DFT results

* fluorinated α-Al$_2$O$_3$ (0001) surface with an F coverage of 15.3 nm⁻², reaction Al(acnac)2* + F* → Al vacancy + AlF(acnac)2(g) (acnac = 4-iminopent-2-en-2-olate) at a top Al atom (originally bonded to 3 O and 3 F), lateral cell area of 1.37 nm²: ωB97M-V//r2SCAN+rVV10 (remark: not checked against measurements; a state may be metastable; crowded by its periodic images) desorption energy (E$_{des}$) of the etch product 2.41 eV
* bare wurtzite ZnO(10-10), reaction Zn(CF3COO)2* + 2 H* (on O) → Zn vacancy holding 2 H + Zn(CF3COO)2(g) at a top Zn atom (originally bonded to 3 O), 1.34 nm² cell: rev-vdW-DF2//r2SCAN+rVV10 (remark: not checked against measurements; a state may be metastable) desorption energy (E$_{des}$) of the etch product 3.57 eV
* beta-ZrF$_4$ (100), reaction ZrBr3* + F* → Zr vacancy + ZrFBr3(g) at a top Zr atom (originally bonded to 6 F), lateral cell area of 1.54 nm²: r2SCAN+rVV10 (remark: not checked against measurements; a state may be metastable) desorption energy (E$_{des}$) of the etch product 2.75 eV
* unpassivated MgO(100) surface, reaction MgCl2(PMe3)* + 2 H* (on O) → Mg vacancy holding 2 H + MgCl2(PMe3)(g) at a top Mg atom (originally bonded to 5 O), lateral cell area of 1.41 nm²: HSE06-D3(BJ)//r2SCAN+rVV10 (remark: not checked against measurements; a state may be metastable) desorption energy (E$_{des}$) of the etch product 3.72 eV
* (100) facet of HfF$_4$, reaction Hf(CF3COO)2* + 2 F* → Hf vacancy + HfF2(CF3COO)2(g) at a top Hf atom (originally bonded to 6 F), lateral cell area of 1.52 nm²: r2SCAN+rVV10 (remark: not checked against measurements) desorption energy (E$_{des}$) of the etch product 4.71 eV
* fluorinated β-phase Ga$_2$O$_3$(010) with 11.6 F per square nanometre, reaction Ga(CH3)* + 2 F* → Ga vacancy + GaF2(CH3)(g) at a top Ga atom (originally bonded to 3 F and 2 O), lateral cell area of 1.37 nm²: RPBE//r2SCAN+rVV10 (remark: not checked against measurements; the surface is metastable, as it has a lower form) desorption energy (E$_{des}$) of the etch product 2.13 eV
* BaF2(111), reaction Ba(acac)2* → Ba vacancy + Ba(acac)2(g) at a top Ba atom (originally bonded to 7 F), 1.48 nm² cell: HSE06-D3(BJ)//r2SCAN+rVV10 (remark: not checked against measurements) desorption energy (E$_{des}$) of the etch product 5.02 eV
* chlorinated m-HfO$_2$($\bar{1}$11) with 9.2 Cl/nm², reaction Hf(NMe2)* + 3 Cl* → Hf vacancy + HfCl3(NMe2)(g) at a top Hf atom (originally bonded to 4 O and 3 Cl), lateral cell area of 1.31 nm²: ωB97M-V//r2SCAN+rVV10 (remark: not checked against measurements; includes the strain of a crowded layer; may include a rearrangement of the surface) desorption energy (E$_{des}$) of the etch product 1.94 eV
* LiF(100), reaction Li(HCOO)* → Li vacancy + Li(HCOO)(g) at a top Li atom (originally bonded to 5 F), 1.18 nm² cell: HSE06-D3(BJ)//r2SCAN+rVV10 (remark: not checked against measurements) desorption energy (E$_{des}$) of the etch product 3.27 eV
* AlF$_3$ (amorphous), reaction Al(C2H5)* + 2 F* → Al vacancy + AlF2(C2H5)(g) at a top Al atom (originally bonded to 5 F), lateral cell area of 1.39 nm²: RPBE//r2SCAN+rVV10 (remark: not checked against measurements; one site of one small amorphous model) desorption energy (E$_{des}$) of the etch product 2.22 eV
* (110) facet of NiF$_2$, reaction NiCl2* → Ni vacancy + NiCl2(g) at a top Ni atom (originally bonded to 5 F), lateral cell area of 1.20 nm²: r2SCAN+rVV10 (remark: not checked against measurements; a state may be metastable) desorption energy (E$_{des}$) of the etch product 4.55 eV
* LaF3(0001), reaction La(OH)* + 2 F* → La vacancy + LaF2(OH)(g) at a top La atom (originally bonded to 9 F), 1.33 nm² cell: ωB97M-V//r2SCAN+rVV10 (remark: not checked against measurements) desorption energy (E$_{des}$) of the etch product 6.62 eV
* (10$\bar{1}$4) facet of NiCl$_2$, reaction Ni(OCH3)* + Cl* → Ni vacancy + NiCl(OCH3)(g) at a top Ni atom (originally bonded to 5 Cl), lateral cell area of 1.44 nm²: r2SCAN+rVV10 (remark: not checked against measurements) desorption energy (E$_{des}$) of the etch product 3.72 eV
* beta-ZrF$_4$ (100), reaction Zr(dmae)* + 3 F* → Zr vacancy + ZrF3(dmae)(g) (dmae = 2-dimethylaminoethoxide) at a top Zr atom (originally bonded to 6 F), lateral cell area of 1.54 nm²: r2SCAN+rVV10 (remark: not checked against measurements) desorption energy (E$_{des}$) of the etch product 4.28 eV
* GaF$_3$ (01$\bar{1}$2) with one GaF$_3$ unit added, reaction Ga(CH3)3* → Ga(CH3)3(g) at the added Ga atom (originally bonded to 6 F), lateral cell area of 2.01 nm²: ωB97M-V//r2SCAN+rVV10 (remark: not checked against measurements; a state may be metastable) desorption energy (E$_{des}$) of the etch product 2.03 eV
* AlOF (amorphous), reaction Al(hfac)3* → Al vacancy + Al(hfac)3(g) at a top Al atom (originally bonded to 4 F and 2 O), surface: rebuilt, cell area: 1.39 nm²: RPBE//r2SCAN+rVV10 (remark: not checked against measurements; a state may be metastable; crowded by its periodic images; one site of one small amorphous model) desorption energy (E$_{des}$) of the etch product -1.55 eV